We ran DFT-r2SCAN on Gd3Pt2In3 (P-62m) and found that its mean Bader basin volume (Gd) is 17.8 Å³, its mean Bader basin volume (Pt) is 27.2 Å³ and its mean Bader basin volume (In) is 27.7 Å³.
When orthorhombic CuPdO2 (No. 53) is calculated with r2SCAN+U, the mean Bader basin volume (Cu) is 10.2 Å³, the mean Bader basin volume (Pd) is 15.6 Å³ and the mean Bader basin volume (O) is 10.3 Å³.
We ran r2SCAN+rVV10 on monoclinic Na4SrGe2Se6 (No. 5) and found that its mean Bader basin volume (Na) is 9.8 Å³, its mean Bader basin volume (Sr) is 19.9 Å³, its mean Bader basin volume (Ge) is 16.4 Å³ and its mean Bader basin volume (Se) is 40.1 Å³.
When TaNbSi4 (C2/m) is calculated with DFT-r2SCAN, the mean Bader basin volume (Ta) is 14.0 Å³, the mean Bader basin volume (Nb) is 13.6 Å³ and the mean Bader basin volume (Si) is 15.0 Å³.
We ran DFT-r2SCAN on monoclinic Y2B5 (No. 14) and found that its mean Bader basin volume (Y) is 16.1 Å³ and its mean Bader basin volume (B) is 11.0 Å³.
We ran DFT-r2SCAN on trigonal YPtCrO6 (No. 163) and found that its mean Bader basin volume (Y) is 12.9 Å³, its mean Bader basin volume (Pt) is 12.1 Å³, its mean Bader basin volume (Cr) is 6.4 Å³ and its mean Bader basin volume (O) is 12.6 Å³.
When cubic ScNbZn4 (No. 216) is calculated with DFT-r2SCAN, the mean Bader basin volume (Sc) is 11.6 Å³, the mean Bader basin volume (Nb) is 19.6 Å³ and the mean Bader basin volume (Zn) is 15.9 Å³.
We ran DFT-r2SCAN on MgVRh2 (Fm-3m) and found that its mean Bader basin volume (Mg) is 4.8 Å³, its mean Bader basin volume (V) is 10.2 Å³ and its mean Bader basin volume (Rh) is 20.6 Å³.
When CdBrCl (R3m) is calculated with r2SCAN+rVV10, the mean Bader basin volume (Cd) is 16.3 Å³, the mean Bader basin volume (Br) is 33.7 Å³ and the mean Bader basin volume (Cl) is 29.7 Å³.
When monoclinic BaAgSn2S6 (No. 15) is calculated with r2SCAN+rVV10, the mean Bader basin volume (Ag) is 18.1 Å³, the mean Bader basin volume (Ba) is 28.1 Å³, the mean Bader basin volume (Sn) is 16.8 Å³ and the mean Bader basin volume (S) is 29.7 Å³.
When monoclinic Pt2GeSi2 (No. 11) is calculated with DFT-r2SCAN, the mean Bader basin volume (Pt) is 22.2 Å³, the mean Bader basin volume (Ge) is 14.3 Å³ and the mean Bader basin volume (Si) is 13.4 Å³.
When YCo2AlC (Cmcm) is calculated with DFT-r2SCAN, the mean Bader basin volume (Y) is 13.8 Å³, the mean Bader basin volume (Co) is 16.9 Å³, the mean Bader basin volume (Al) is 7.8 Å³ and the mean Bader basin volume (C) is 12.5 Å³.
We ran DFT-r2SCAN on monoclinic CoPd4Pt (No. 12) and found that its mean Bader basin volume (Co) is 10.9 Å³, its mean Bader basin volume (Pd) is 14.9 Å³ and its mean Bader basin volume (Pt) is 17.0 Å³.
When Ag3NpS4 (P2/c) is calculated with DFT-r2SCAN, the mean Bader basin volume (Ag) is 18.0 Å³, the mean Bader basin volume (Np) is 18.7 Å³ and the mean Bader basin volume (S) is 22.5 Å³.
We ran r2SCAN+U on tetragonal Li6FeBr8 (No. 139) and found that its mean Bader basin volume (Li) is 3.9 Å³, its mean Bader basin volume (Fe) is 11.9 Å³ and its mean Bader basin volume (Br) is 36.6 Å³.
When monoclinic LaN2 (No. 15) is calculated with DFT-r2SCAN, the mean Bader basin volume (La) is 19.2 Å³ and the mean Bader basin volume (N) is 12.4 Å³.
When monoclinic Tl2Cu2NpS4 (No. 12) is calculated with DFT-r2SCAN, the mean Bader basin volume (Tl) is 29.7 Å³, the mean Bader basin volume (Cu) is 12.6 Å³, the mean Bader basin volume (Np) is 18.8 Å³ and the mean Bader basin volume (S) is 25.2 Å³.
We ran r2SCAN+rVV10 on Y2GeSb (Cmcm) and found that its mean Bader basin volume (Y) is 16.9 Å³, its mean Bader basin volume (Ge) is 31.0 Å³ and its mean Bader basin volume (Sb) is 39.8 Å³.
When rhombohedral CsLuS2 (No. 166) is calculated with r2SCAN+rVV10, the mean Bader basin volume (Cs) is 33.7 Å³, the mean Bader basin volume (Lu) is 14.0 Å³ and the mean Bader basin volume (S) is 30.7 Å³.
We ran DFT-r2SCAN on tetragonal Ag2RuF6 (No. 128) and found that its mean Bader basin volume (Ag) is 19.7 Å³, its mean Bader basin volume (Ru) is 10.2 Å³ and its mean Bader basin volume (F) is 13.6 Å³.
When trigonal YHf2N3 (No. 164) is calculated with DFT-r2SCAN, the mean Bader basin volume (Y) is 12.9 Å³, the mean Bader basin volume (Hf) is 11.2 Å³ and the mean Bader basin volume (N) is 13.1 Å³.
We ran DFT-r2SCAN on tetragonal Mg3Ga12Sn (No. 123) and found that its mean Bader basin volume (Mg) is 6.2 Å³, its mean Bader basin volume (Ga) is 21.2 Å³ and its mean Bader basin volume (Sn) is 23.7 Å³.
We ran DFT-r2SCAN on cubic ScHfCo2 (No. 225) and found that its mean Bader basin volume (Sc) is 10.2 Å³, its mean Bader basin volume (Hf) is 14.7 Å³ and its mean Bader basin volume (Co) is 18.7 Å³.
We ran r2SCAN+rVV10 on orthorhombic CsNa2AlSb2 (No. 72) and found that its mean Bader basin volume (Cs) is 43.0 Å³, its mean Bader basin volume (Na) is 11.4 Å³, its mean Bader basin volume (Al) is 11.7 Å³ and its mean Bader basin volume (Sb) is 62.5 Å³.